DFT results

We ran r2SCAN on polar orthorhombic (Pca21) HfO2 with Mg on 3.12% of the cation sites and compensating vacancies on 1.56% of the O sites (+1% biaxial strain relative to the polar phase's (111) plane, lowest-energy orientation for this phase, one Hf31MgO63 SQS cell) (remark: not checked against measurements) and found that its energy relative to the polar Pca21 film is 0.0 meV per formula unit.

We ran LAK on r2SCAN geometries on rhombohedral InGaZnO4 (R3m) with Al substituting for 25% of the Zn (3.1×10²¹ dopants per cm³) (periodically doped crystal, Ga and Zn segregated by layer, neutral dopants, cell held at the pristine r2SCAN size and shape, no spin-orbit interaction) (remark: the same calculation in HSE06 missed its lab check) and found that its rise of the absorption edge (undoped host with as many electrons in rigid bands) is 1.960 eV, its optical effective mass (undoped host with as many electrons in rigid bands) is 0.646 m_e and its unscreened plasma energy (undoped host with as many electrons in rigid bands) is 2.56 eV.

When the reaction Mo(CO)5* + H2 → Mo(CO)5(H2) (which leaves the surface) on TiN(111), with a full layer of O in the places of the next N, and H on one O in three, carrying the product of Mo(CO)6 → Mo(CO)5* + CO (0.93 nm² surface unit cell) is calculated with rev-vdW-DF2//r2SCAN+rVV10 (remark: not checked against measurements; a structure isn't fully relaxed; the precursor's own reaction is doubtful), the reaction energy (from the separated reactants to the separated products) is 0.61 eV and the desorption energy of the gaseous product is 0.53 eV.

We ran r2SCAN+rVV10 on the reaction Hf(NMe2)* + 3 F* → Hf vacancy + HfF3(NMe2)(g) at a top Hf atom (originally bonded to 6 F) on HfF4(100) (1.52 nm² cell) (remark: not checked against measurements) and found that its desorption energy of the etch product is 4.06 eV.

We ran r2SCAN with semicore states on an O atom (bonded to 1 In, 2 Ga and 1 Zn at 1.88 to 2.23 Å) in amorphous In-Ga-Zn oxide (In:Ga:Zn = 1:2:1) (defect-free, quenched sample 4) (remark: such values missed their lab check; a learned potential made the glass) and found that its quadrupole coupling C_Q of ¹⁷O is 1.13 MHz.

When an unsupported 6-cation-layer HfO2 (-111) slab cleaved from the monoclinic P21/c phase (bare, doped with 1 Si for Hf per 44 Å² cell, dopants in the middle layers) is calculated with r2SCAN+rVV10 (remark: not checked against measurements), the mean effective coordination number of Si is 5.2, the mean bond length of Si is 1.809 Å, the mean Bader charge of Si is 3.21 e and the mean change in the bond vectors far from the dopants is 0.07 Å.

We ran r2SCAN+rVV10 on the etch step Cl2(g) → Cl (near the surface, with no covalent bond to it) + Cl (on a further Si), with none of the surface's bonds parted (the first reaction of Cl2 near the Si-Ge back bond of (*Ge)SiCl3; once the site has reacted with 2 Cl2; Ge in place of two of the site's Si neighbours) on Si(100)-(2×1), with one Cl on each dimer atom (1.18 nm² cell) (remark: includes the strain of a crowded layer) and found that its zero-point correction to the activation barrier (from the adsorbed state) is -0.01 eV, its zero-point correction to the transition-state energy (relative to the separated reactants) is 0.00 eV and its zero-point correction to the adsorption energy before reaction is 0.01 eV.

We ran r2SCAN on Al [Fm-3m] (under a constant hydrostatic pressure of 8 GPa, in tension along [100], other stresses relaxed, stress and strain counted from the hydrostatic state) and found that its distance between the Al-Al neighbours that the load stretches most (at 0% tensile strain) is 2.752 Å, its distance between the Al-Al neighbours that the load stretches most (at 1% tensile strain) is 2.762 Å, its distance between the Al-Al neighbours that the load stretches most (at 2.5% tensile strain) is 2.777 Å, its distance between the Al-Al neighbours that the load stretches most (at 5% tensile strain) is 2.803 Å, its distance between the Al-Al neighbours that the load stretches most (at 7.5% tensile strain) is 2.832 Å and its distance between the Al-Al neighbours that the load stretches most (at 10% tensile strain) is 2.862 Å.

We ran r2SCAN+rVV10 on Pt(MeCp)Me3 adsorbed on fluorinated monoclinic HfO2(-111), with 18.3 F per nm² (not dissociated, surface concentration 0.76E14 cm-2) (remark: the surface is metastable, as it has a lower form; a bond of the surface opens) and found that its deformation energy of the surface is 0.26 eV, its deformation energy of the adsorbate is 0.04 eV, its interaction energy of the deformed adsorbate and surface is -1.06 eV and its nonlocal dispersion term of the adsorption energy is -0.53 eV.

We ran r2SCAN on an O atom (bonded to 1 Ga and 2 Zn; 2.96 Å from the defect) at an O vacancy holding one H (charge +1; as H on metal; the missing O was bonded to 1 Ga and 3 Zn; nearest metals Zn at 1.7 Å, Zn at 1.9 Å, Zn at 2.2 Å, Ga at 2.9 Å and Zn at 2.9 Å) in amorphous In-Ga-Zn oxide (In:Ga:Zn = 1:3:6) (remark: such values missed their lab check; a learned potential made the glass) and found that its quadrupole coupling C_Q of ¹⁷O is 5.55 MHz and its field-gradient asymmetry η is 0.33.

When the reaction Si-O + H2 → Si-H + H-O of one molecule with one Si-O bond in low-k organosilicate glass (SiCOH) with a 2:3 CH3:Si ratio (Si27C18O45H54 supercell) (one 1.63 Å bond chosen for a low-energy final state, first coordination shell 3 O + 1 C around the attacked Si and 2 Si around the leaving O, whose bond angle is 140°) is calculated with rev-vdW-DF2 on r2SCAN+rVV10 geometries (remark: barely checked against measurements; the glass is a bond-switching model; probably about 0.2 eV too low, to judge by coupled cluster on molecules), the transition-state energy (relative to the free gas and the empty glass) is 2.38 eV and the activation barrier (from the molecule's lowest state beside the bond) is 2.50 eV.

We ran HSE06-D3(BJ)//r2SCAN+rVV10 on Mo(CO)6 adsorbed on a full inhibitor layer of 2,2,6,6-tetramethyl-3,5-heptanedione (enol) (bound by Hthd + OH* → C11H19O2* + H2O; 1.8 per nm²), less one molecule per cell, on amorphous Al2O3 surface bearing 7.2 OH groups per nm² (1.11 nm² surface unit cell) (remark: not checked against measurements; one patch of a glass that a learned potential made; the slab has a lower form) and found that its molecular adsorption energy (negative if bound) is -0.78 eV.

We ran HSE06 on Ru replacing In in bixbyite indium oxide (Wyckoff 8a site, 6-fold coordinated by O, mean neighbour distance 2.18 Å) and found that its lowest stable charge is 0.00 e.

We ran r2SCAN+rVV10 on GaN (wurtzite), B content 4.17% of cation sites ((0001) film, in-plane biaxial strain +1%, a single quasi-random Ga46B2N48 configuration) (remark: not checked against measurements) and found that its lattice constant a is 3.182 Å and its lattice constant c is 5.109 Å.

We ran r2SCAN on interstitial O diffusion in osmium [P63/mmc] (at the highest-energy saddle point for 3D diffusion, O coordinated by 4 Os) and found that its vibrational energy ħω of O in the fixed host (lower of two modes across the path) is 82 meV and its vibrational energy ħω of O in the fixed host (higher of two modes across the path) is 94 meV.

We ran PBEsol ΔSCF on r2SCAN geometries on interstitial C next to interstitial C in C [Fd-3m] (charge 0, atom: C with 4 C at 1.56 to 1.62 Å, 2.4 Å from the defect) (remark: such values missed their lab check) and found that its core-level C 1s binding-energy shift (relative to the perfect crystal) is 0.21 eV.

We ran r2SCAN-D4//ωB97X-D3(BJ) on the gas-phase dissociation GaMe(hfac) → GaMe + hfac (hfac: hexafluoroacetylacetonato) (remark: not checked against measurements) and found that its bond dissociation energy at 0 K is 3.51 eV.

When Cu on Zr's site in monoclinic ZrO2 [P21/c] (charge -2, spin 1/2, about C1 symmetry, nucleus: Zr with 7 O at 2.01 to 2.31 Å, 3.6 Å from the atom with the most spin) is calculated with DD-PBE0 on HSE06 geometries (remark: not checked against measurements), the quadrupole coupling eQVzz/h of ⁹¹Zr is -30.4 MHz.

We ran r2SCAN with HSE06 band edges on Si replacing O in trigonal yttrium oxyfluoride (under the most favourable growth conditions for the dopant, Δμ_Si = -0.2 eV and Δμ_O = -5.53 eV relative to the elemental phases) (remark: an unsure finite-size correction; not checked against measurements) and found that its formation energy with Fermi level at valence band top (charge +6) is -17.24 eV, its formation energy with Fermi level at valence band top (charge +5) is -13.27 eV, its formation energy with Fermi level at valence band top (charge +4) is -9.53 eV, its formation energy with Fermi level at valence band top (charge +3) is -5.63 eV, its formation energy with Fermi level at valence band top (charge -4) is 28.75 eV and its formation energy with Fermi level in mid gap is 2.68 eV.

When atomic H on the Ir(100) surface (1.7 H atoms/nm², most stable site) is calculated with rev-vdW-DF2 (remark: the real surface reconstructs, unlike this one; not fully relaxed), the vibrational frequency of H in the fixed host (lowest of three modes) is 421 cm⁻¹, the vibrational frequency of H in the fixed host (middle of three modes) is 884 cm⁻¹ and the vibrational frequency of H in the fixed host (highest of three modes) is 1368 cm⁻¹.

When butylphosphonic acid adsorbed on clean Ru(0001) surface (A = 1.01 nm², P = 10 Pa) is calculated with transition-state theory on r2SCAN+rVV10, the log10 of the equilibrium fractional coverage by the intact molecule, ignoring reactions (250 °C) is 0.0.

We ran rev-vdW-DF2 on cyclo[CH(SiCl3)CHCHCHCH] adsorbed on δ-phase Ni2Si(100) with Ni termination (axes b < a < c) (remark: this method missed its lab check on binding energies) and found that its harmonic free energy of adsorption at 10 Pa (200 °C) is -0.73 eV, its harmonic free energy of adsorption at 10 Pa (300 °C) is -0.43 eV and its harmonic free energy of adsorption at 10 Pa (400 °C) is -0.13 eV.

When the band of the Hf-N stretch of N bonded to two C and Hf (mixed with the torsion of CH3 bonded to C; the 3rd highest in wavenumber of 3 such; 2 modes per cell) at the reacting site after the step O-H* + Hf(NEtMe)4 → O-Hf(NEtMe)3* + HNEtMe on alpha-cristobalite SiO2 (101) surface carrying 4.9 × 10¹⁴ single silanols/cm² (1.6 nm² supercell) is calculated with r2SCAN+rVV10 (remark: the product may have lower forms), the mean length of the stretching bonds is 2.059 Å and the Cartesian force constant between the bond's two atoms (along the bond) is 15.7 eV/Å².

We ran RPBE//r2SCAN+rVV10 on the reaction O(surface) + 1/2 S2(g) → S(surface) + 1/2 O2(g) on initially bare (10-10) surface of wurtzite ZnO after O→S exchange of 6.0 per nm² (surface unit cell of 1.34 nm²) (remark: not checked against measurements) and found that its mean reaction energy (from zero up to this coverage) is 0.75 eV.

When the gas-phase reaction [InH2(SMe)]2 → 2 InH2(SMe) is calculated with PBE0-D3(BJ) (remark: not checked against measurements), the dissociation enthalpy at 298 K is 162.0 kJ/mol and the reaction entropy at 298 K and 1 bar is 191 J/(mol K).

When β-Ga2O3 (C2/m) with Se on 2.78% of the O sites (1.6×10²¹ cm⁻³) (periodic array of neutral dopants, site beside 3 Ga (1 of them tetrahedral), at the undoped r2SCAN lattice, no spin-orbit coupling) is calculated with LAK on r2SCAN geometries (remark: the same calculation in HSE06 missed its lab check; other states lie between the host-like edges), the calculated change in the band gap on doping (between the host-like band edges) is 0.279 eV.

We ran r2SCAN on interstitial O at the metastable form of the coincidence interface of C54 TiSi2(001) with N-terminated wurtzite AlN(000-1) (one solute atom per 0.79 nm², matched at 4:9 surface cells, rotated by 0.1°, AlN strained by 2.5% and 1.9%, with a the shortest axis and c the longest) (remark: not checked against measurements; an idealized interface, with no sites tried inside the AlN; the clean interface may be only metastable) and found that its segregation energy from an interstitial site in bulk TiSi2 (negative if bound) (most stable site) is -3.40 eV.

When an In atom (bonded to 5 O at 2.10 to 2.23 Å) in low-density amorphous InGaZnO4 (5.24 g/cm³) (no defects, quench #4) is calculated with r2SCAN with semicore states (remark: such values missed their lab check, which had only other elements; a learned potential made the glass), the quadrupole coupling C_Q of ¹¹⁵In is 341 MHz.

When the unimolecular decomposition of HfS2(g) to HfS(g) and S(g) is calculated with B2GP-PLYP-D3(BJ)//ωB97X-D3(BJ) (remark: not checked against measurements), the bond dissociation energy at 0 K is 4.59 eV.

We ran rev-vdW-DF2 on the elementary step CH3CH2CH2CH* → CH3CH2CH2C* + H* at the Al/Ni-terminated (110) surface of NiAl and found that its C-H distance in the transition state (breaking bond) is 1.58 Å, its magnitude of the transition state's imaginary frequency (rigid slab) is 733 cm-1, its net Bader charge on the adsorbate in the transition state is -1.15 e and its zero-point correction to the forward barrier is -0.12 eV.

When the gas-phase reaction AlH2Cl → AlH + HCl is calculated with ωB97M-V//PBE0-D3(BJ) (remark: not checked against measurements), the reaction enthalpy at 298 K is 270.7 kJ/mol, the Gibbs energy of reaction at 298 K and 1 bar is 235 kJ/mol, the Gibbs energy of reaction at 500 K and 1 bar is 210 kJ/mol and the Gibbs energy of reaction at 700 K and 1 bar is 185 kJ/mol.

We ran r2SCAN+rVV10 on the reaction [C4H12NSi]H* + Ru(EtCp)2 → [C4H12NSi]Ru(EtCp)* + EtCpH (Ru(EtCp)2 = bis(ethylcyclopentadienyl)ruthenium) at a full inhibitor layer of bis(dimethylamino)dimethylsilane (bound by SiMe2(NMe2)2 + 2 H* → SiC4H13N* + C2H7N; 2.0 per nm²), less one molecule per cell, on amorphous WO3 with 4.1 OH per nm² (a model of tungsten's native oxide) (1.46 nm² cell) (remark: not checked against measurements; a structure isn't fully relaxed; one patch of a glass that a learned potential made) and found that its reaction energy (from the separated reactants to the separated products) is 2.09 eV.